compound; space group; theory; density of states within about 0.2 eV of the Fermi level [states/eV per atom]
Ge6 Hf1 Ta1 Ti1; #3; N12; 0.305